Simulation summary

ordered ZnS0.75Te0.25 (P-4m2); PET-OMat-S (machine-learned potential); E_form -0.69 eV/atom
KBaHgSb (F-43m); r²SCAN; E_form -0.82 eV/atom
Cs2Li4AsSb (Pmm2); PBEsol+D3(BJ)+SOC; E_form -0.61 eV/atom
PbCd4Se5 (I-4); PET-OMAD-S (machine-learned potential); E_form -0.50 eV/atom